Relaxed structures from a DFT study of ZrCp(NMe2)3 adsorbed on hydroxylated bixbyite In2O3(111), with 3.4 bridging OH per nm²

They can include metastable forms and reference structures, such as a clean host or a free molecule. Learned potentials proposed many of the starting structures, and made any amorphous part.

A slab (C11H35In48N3O78Zr), relaxed in r2SCAN+rVV10 with the first 49 atoms held:
176
Lattice="14.3236 0 0 -7.1618 12.4046 0 0 0 35" pbc="T T F"
H 4.276 0.312 5.001
H 11.913 3.546 5
H 5.291 8.563 5
H 0.086 6.326 5.257
H -1.729 9.163 5.256
H 1.632 9.319 5.257
O 4.125 0.157 5.938
O 12.12 3.493 5.937
O 5.232 8.755 5.94
O -0.043 6.332 6.211
O 1.694 9.202 6.211
O -1.659 9.272 6.21
O 3.449 5.996 6.622
O -3.696 6.417 6.621
O 0.241 12.394 6.621
O 8.838 3.029 6.812
O 5.363 3.233 6.812
O 7.277 6.14 6.812
O 10.528 0.131 6.859
O 2.008 3.218 6.858
O 8.942 9.053 6.859
In -1.904 5.331 7.169
In 3.492 8.091 7.17
In -1.595 11.385 7.169
In 3.666 1.933 7.328
In 7.031 1.986 7.265
In 10.812 2.209 7.328
In 9.084 5.096 7.264
In 5.364 5.319 7.264
In 7 8.26 7.328
In -0.003 8.269 7.389
In 1.7 5.216 7.525
In -3.497 8.32 7.525
In 1.79 11.269 7.525
In 0.347 2.245 7.673
In -5.394 10.978 7.673
In 5.04 11.583 7.672
O 1.87 0.644 7.817
O 12.826 1.298 7.816
O 6.782 10.46 7.818
O -0.257 4.351 8.133
O 3.517 10.007 8.134
O -3.268 10.448 8.133
O 5.279 0.783 8.196
O 11.002 4.181 8.196
O 5.197 7.437 8.195
O -1.653 7.294 8.305
O 1.667 7.327 8.305
O -0.021 10.185 8.306
O 7.345 2.212 9.338
O 5.469 4.937 9.317
O 8.72 5.189 9.332
O 3.486 2.35 9.509
O 7.443 8.208 9.528
O 10.544 1.832 9.554
O 1.948 4.892 9.68
O -3.918 8.267 9.68
O 1.962 11.64 9.736
O 0.298 2.021 9.842
O -5.562 11.144 9.835
O 5.245 11.643 9.856
In 2.067 0.875 10.138
In 6.882 10.185 10.148
In 5.42 1.29 10.19
In 12.54 1.344 10.167
In 10.501 4.029 10.204
In 5.572 7.073 10.202
In 0.018 4.15 10.294
In -3.587 10.331 10.291
In 7.165 4.111 10.353
In 3.825 4.223 10.432
In -2.068 7.386 10.442
In 3.559 10.341 10.381
In 1.803 6.948 10.462
In 8.9 6.973 10.46
In 0.286 10.461 10.493
In 8.783 1.175 10.562
O -1.613 9.54 10.731
O -0.282 6.266 10.754
O -1.911 3.403 10.911
O 1.92 9.024 10.86
O 5.186 9.053 10.945
O -3.258 12.386 10.928
O 6.883 0.073 11.141
O 10.827 5.91 11.124
O 3.78 6.404 11.097
O 5.605 3.036 11.369
O 8.886 3.278 11.384
O 6.995 6.015 11.375
O 1.665 1 12.274
O 12.658 0.953 12.301
O 7.214 10.467 12.272
O 3.334 4.064 12.433
O -3.901 10.185 12.444
O 0.295 3.965 12.469
O 9.015 7.471 12.464
O 9.101 0.794 12.671
O -1.899 7.618 12.729
O 3.588 10.678 12.661
O 1.512 6.927 12.805
O 0.311 10.181 12.763
In -0.35 6.051 12.921
In -1.805 9.683 12.905
In 0.029 0.007 13.139
In -1.636 3.09 13.057
In 2.061 9.03 13.147
In 5.384 9.418 13.088
In -3.711 12.344 13.082
In 7.137 0.14 13.289
In 3.526 6.033 13.289
In -3.664 6.344 13.312
In 5.201 3.199 13.433
In 7.281 6.301 13.446
In 8.759 9.295 13.446
In 1.905 2.932 13.457
In 8.96 2.989 13.457
In 10.909 0.226 13.625
O 3.87 8.074 13.693
O -1.979 5.083 13.776
O -1.868 11.602 13.764
O 7.016 2.205 13.911
O 10.938 2.383 13.911
O 8.96 5.066 13.911
O 5.479 5.245 13.903
O 3.681 1.835 14.03
O 6.931 8.316 14.061
O 0.065 1.955 14.377
O -5.463 11.418 14.367
O 5.635 11.495 14.352
H 0.726 10.731 14.455
O 2.261 4.712 14.723
O -4.064 8.152 14.68
H -0.444 7.951 14.758
O 0.964 11.525 14.967
H -0.055 1.963 15.332
H -0.691 9.639 15.274
H 5.788 11.419 15.298
H -5.381 11.562 15.315
H 1.442 6.795 15.481
C -0.154 8.713 15.498
N 1.299 8.913 15.537
H 4.187 10.082 15.493
H 8.577 1.349 15.642
H 2.568 4.595 15.627
H -4.227 7.989 15.614
H 10.068 2.314 15.855
H 2.92 7.62 15.967
N 10.336 0.22 16.067
C 1.838 7.645 16.05
H 4.683 8.506 16.086
C 9.509 1.44 16.203
H 12.147 1.29 16.385
C 4.513 9.544 16.394
H -0.533 8.346 16.463
H 5.499 9.949 16.686
Zr 1.937 10.8 16.716
C 11.549 0.488 16.846
H 5.004 12.001 16.958
H 1.559 7.491 17.103
H 9.244 1.629 17.248
H -1.148 10.448 17.305
H 6.897 0.549 17.371
N 3.534 9.691 17.441
H 11.301 0.824 17.863
C -0.304 10.795 17.88
C 0.153 12.128 17.927
H 4.092 7.82 18.217
C 3.893 8.847 18.556
C 0.543 10.006 18.697
C 1.279 12.167 18.781
H 0.464 8.94 18.855
H 9.025 0.634 19.034
H 4.809 9.199 19.053
H 3.098 8.799 19.298
C 1.512 10.864 19.262
H 2.309 10.584 19.929

A slab (C11H35In48N3O78Zr), relaxed in r2SCAN+rVV10 with the first 49 atoms held:
176
Lattice="14.3236 0 0 -7.1618 12.4046 0 0 0 35" pbc="T T F"
H 4.276 0.312 5.001
H 11.913 3.546 5
H 5.291 8.563 5
H 0.086 6.326 5.257
H -1.729 9.163 5.256
H 1.632 9.319 5.257
O 4.125 0.157 5.938
O 12.12 3.493 5.937
O 5.232 8.755 5.94
O -0.043 6.332 6.211
O 1.694 9.202 6.211
O -1.659 9.272 6.21
O 3.449 5.996 6.622
O -3.696 6.417 6.621
O 0.241 12.394 6.621
O 8.838 3.029 6.812
O 5.363 3.233 6.812
O 7.277 6.14 6.812
O 10.528 0.131 6.859
O 2.008 3.218 6.858
O 8.942 9.053 6.859
In -1.904 5.331 7.169
In 3.492 8.091 7.17
In -1.595 11.385 7.169
In 3.666 1.933 7.328
In 7.031 1.986 7.265
In 10.812 2.209 7.328
In 9.084 5.096 7.264
In 5.364 5.319 7.264
In 7 8.26 7.328
In -0.003 8.269 7.389
In 1.7 5.216 7.525
In -3.497 8.32 7.525
In 1.79 11.269 7.525
In 0.347 2.245 7.673
In -5.394 10.978 7.673
In 5.04 11.583 7.672
O 1.87 0.644 7.817
O 12.826 1.298 7.816
O 6.782 10.46 7.818
O -0.257 4.351 8.133
O 3.517 10.007 8.134
O -3.268 10.448 8.133
O 5.279 0.783 8.196
O 11.002 4.181 8.196
O 5.197 7.437 8.195
O -1.653 7.294 8.305
O 1.667 7.327 8.305
O -0.021 10.185 8.306
O 7.295 2.253 9.334
O 5.433 4.935 9.327
O 8.708 5.2 9.323
O 10.548 1.845 9.529
O 3.474 2.348 9.541
O 7.455 8.208 9.518
O 1.932 4.882 9.71
O -3.893 8.262 9.69
O 1.953 11.661 9.68
O -5.557 11.118 9.837
O 5.272 11.651 9.841
O 0.301 2.043 9.857
In 2.058 0.845 10.116
In 5.402 1.289 10.205
In 12.544 1.35 10.159
In 10.492 4.041 10.203
In 5.576 7.068 10.194
In 6.885 10.174 10.152
In -0.019 4.179 10.347
In -3.574 10.307 10.305
In 3.575 10.347 10.295
In 7.144 4.136 10.365
In 0.262 10.496 10.445
In 8.749 1.204 10.462
In 3.802 4.227 10.501
In 1.757 6.927 10.477
In 8.911 6.977 10.454
In -2.038 7.36 10.483
O 1.899 9.041 10.736
O -1.601 9.512 10.771
O -1.932 3.382 10.942
O -0.297 6.241 10.864
O 5.191 9.036 10.934
O -3.264 12.363 10.933
O 6.862 0.062 11.124
O 10.825 5.918 11.122
O 3.787 6.409 11.111
O 5.548 3.06 11.385
O 8.871 3.329 11.378
O 6.993 6.029 11.374
O 1.633 0.887 12.239
O 12.636 0.938 12.303
O 7.189 10.457 12.296
O 9.107 0.856 12.47
O 9.022 7.467 12.458
O -3.881 10.168 12.483
O 3.612 10.695 12.45
O 0.262 3.96 12.58
O 3.263 4.113 12.562
O 1.563 7.005 12.72
O 0.368 10.228 12.748
O -1.874 7.613 12.835
In 2.121 9.126 12.909
In -1.761 9.67 12.942
In -1.728 3.049 13.091
In 5.376 9.43 13.093
In -3.676 12.285 13.089
In -0.287 6.094 13.234
In 7.13 12.357 13.193
In 7.313 -0.001 13.314
In 1.851 2.768 13.263
In 3.552 6.156 13.274
In 10.645 6.32 13.314
In 7.291 6.278 13.446
In 10.816 0.173 13.458
In 8.945 2.944 13.452
In 5.214 3.163 13.458
In 8.752 9.27 13.47
O -2.062 5.011 13.748
O 3.803 8.223 13.775
O -1.79 11.591 13.778
O 7.021 2.112 13.891
O 8.946 5.031 13.902
O 5.477 5.229 13.881
O 3.628 1.812 13.998
O 10.874 2.247 14.048
O 6.907 8.286 14.038
O 0.075 1.832 14.351
O -5.495 11.387 14.384
O 5.448 11.431 14.391
O -4.163 8.098 14.723
H 0.26 8.71 14.673
O 1.913 11.852 14.677
O 2.645 5.408 15.13
H 0.028 1.828 15.314
H 1.782 8.018 15.297
H 5.522 11.302 15.343
H -5.42 11.51 15.336
H -1.848 7.586 15.443
H 3.458 5.056 15.524
N 0.101 6.721 15.473
C 0.694 8.066 15.457
H -4.362 7.922 15.647
H 1.857 11.996 15.626
H -0.597 3.795 15.802
H 4.406 7.069 15.886
H -1.782 5.918 16.006
C -1.258 6.872 16.032
H 1.943 2.786 16.075
H 0.518 8.589 16.402
C 0.007 3.755 16.698
C 1.325 3.249 16.832
H 5.541 6.069 16.812
C 4.675 6.746 16.892
Zr 1.564 5.782 17.033
H -1.22 7.247 17.061
H 5.028 7.643 17.429
N 3.559 6.143 17.593
C -0.365 4.316 17.937
H 2.644 8.438 17.939
H -1.314 4.783 18.146
C 1.761 3.507 18.152
H 1.195 9.343 18.419
N 0.995 7.23 18.466
H 2.732 3.259 18.553
C 1.79 8.436 18.617
C 0.716 4.168 18.834
C 3.92 5.945 18.983
H 4.753 5.232 19.089
H -0.731 8.188 19.24
H -0.743 6.427 19.361
C -0.098 7.301 19.411
H 4.246 6.887 19.451
H 3.077 5.571 19.567
H 2.172 8.534 19.646
H 0.743 4.511 19.857
H 0.276 7.386 20.445

A slab (C11H35In48N3O78Zr), relaxed in r2SCAN+rVV10 with the first 49 atoms held:
176
Lattice="14.3236 0 0 -7.1618 12.4046 0 0 0 35" pbc="T T F"
H 4.276 0.312 5.001
H 11.913 3.546 5
H 5.291 8.563 5
H 0.086 6.326 5.257
H -1.729 9.163 5.256
H 1.632 9.319 5.257
O 4.125 0.157 5.938
O 12.12 3.493 5.937
O 5.232 8.755 5.94
O -0.043 6.332 6.211
O 1.694 9.202 6.211
O -1.659 9.272 6.21
O 3.449 5.996 6.622
O -3.696 6.417 6.621
O 0.241 12.394 6.621
O 8.838 3.029 6.812
O 5.363 3.233 6.812
O 7.277 6.14 6.812
O 10.528 0.131 6.859
O 2.008 3.218 6.858
O 8.942 9.053 6.859
In -1.904 5.331 7.169
In 3.492 8.091 7.17
In -1.595 11.385 7.169
In 3.666 1.933 7.328
In 7.031 1.986 7.265
In 10.812 2.209 7.328
In 9.084 5.096 7.264
In 5.364 5.319 7.264
In 7 8.26 7.328
In -0.003 8.269 7.389
In 1.7 5.216 7.525
In -3.497 8.32 7.525
In 1.79 11.269 7.525
In 0.347 2.245 7.673
In -5.394 10.978 7.673
In 5.04 11.583 7.672
O 1.87 0.644 7.817
O 12.826 1.298 7.816
O 6.782 10.46 7.818
O -0.257 4.351 8.133
O 3.517 10.007 8.134
O -3.268 10.448 8.133
O 5.279 0.783 8.196
O 11.002 4.181 8.196
O 5.197 7.437 8.195
O -1.653 7.294 8.305
O 1.667 7.327 8.305
O -0.021 10.185 8.306
O 7.311 2.246 9.329
O 5.446 4.945 9.329
O 8.72 5.216 9.33
O 10.552 1.845 9.521
O 3.48 2.342 9.526
O 7.446 8.213 9.525
O 1.941 4.881 9.691
O -3.908 8.278 9.693
O 1.96 11.647 9.688
O 0.291 2.022 9.846
O -5.558 11.139 9.844
O 5.257 11.647 9.845
In 2.056 0.871 10.17
In 5.413 1.281 10.208
In 12.535 1.347 10.166
In 10.503 4.054 10.206
In 5.559 7.071 10.208
In 6.881 10.181 10.159
In 0 4.138 10.314
In -3.58 10.334 10.309
In 3.572 10.336 10.313
In 7.16 4.136 10.367
In 8.762 1.202 10.458
In 3.818 4.214 10.466
In 1.786 6.923 10.454
In 8.899 6.99 10.472
In -2.059 7.39 10.454
In 0.274 10.489 10.45
O -0.294 6.253 10.778
O 1.889 9.021 10.773
O -1.596 9.524 10.764
O -1.935 3.392 10.948
O 5.18 9.035 10.948
O -3.265 12.383 10.954
O 6.874 0.045 11.134
O 10.841 5.937 11.14
O 3.761 6.42 11.138
O 5.6 3.04 11.378
O 8.888 3.329 11.371
O 6.991 6.033 11.38
O 12.649 0.946 12.3
O 1.648 0.98 12.311
O 7.181 10.468 12.279
O 9.141 0.85 12.457
O 0.269 3.947 12.49
O 3.328 4.064 12.47
O 9.012 7.483 12.48
O -3.864 10.189 12.483
O 3.589 10.66 12.492
O 1.493 6.974 12.811
O -1.853 7.629 12.837
O 0.381 10.212 12.809
In -1.748 9.699 12.928
In -0.348 6.028 12.957
In 2.112 9.076 12.951
In -1.689 3.046 13.112
In 5.361 9.428 13.114
In -3.691 12.33 13.119
In 7.157 12.385 13.204
In 7.33 0.011 13.323
In 3.501 6.049 13.331
In 10.649 6.336 13.333
In 8.968 2.946 13.444
In 8.744 9.312 13.45
In 10.846 0.171 13.459
In 1.889 2.924 13.465
In 5.232 3.16 13.451
In 7.283 6.286 13.456
O -2.005 5.049 13.777
O 3.788 8.141 13.793
O -1.788 11.609 13.787
O 7.053 2.119 13.893
O 8.956 5.037 13.879
O 5.468 5.232 13.901
O 6.905 8.301 14.045
O 3.674 1.828 14.055
O 10.896 2.258 14.055
O 0.021 1.939 14.395
O -5.52 11.378 14.366
O 5.481 11.443 14.359
O 2.179 4.773 14.708
O -4.206 8.034 14.729
O 1.902 11.949 14.723
H -0.112 1.921 15.349
H 5.61 11.367 15.335
H -3.587 8.33 15.402
H -5.54 11.425 15.356
H 2.393 4.72 15.644
H 1.818 12.31 15.612
H 2.452 1.015 16.217
H -3.382 11.385 16.171
H 11.97 0.895 16.324
H 3.571 11.152 16.267
H 6.017 8.294 16.412
H 8.657 8.306 16.43
H 4.298 9.709 16.957
H -3.982 9.923 16.979
C 4.164 10.778 17.111
C -3.922 11.009 17.052
C 2.018 0.641 17.157
N 5.449 11.462 17.212
N -5.256 11.587 17.161
C 12.387 0.501 17.264
H 1.04 1.112 17.298
C 6.62 8.438 17.298
C 8.03 8.458 17.3
H 13.317 1.039 17.472
H -3.306 11.26 17.929
H 2.662 0.994 17.976
Zr 7.29 10.812 18.013
H 3.562 10.926 18.02
H 11.684 0.769 18.066
C 6.178 8.641 18.629
C 8.464 8.678 18.631
H 5.151 8.691 18.96
H -4.835 8.753 18.965
C 7.318 8.783 19.456
N 7.281 11.908 19.757
H -4.95 11.988 19.915
H 5.195 11.832 19.988
H 7.314 8.951 20.523
C -5.841 12.133 20.531
C 6.093 12.048 20.572
H 1.353 0.753 20.929
H 13.16 0.665 20.967
H -5.772 11.449 21.393
H 6.106 11.366 21.437
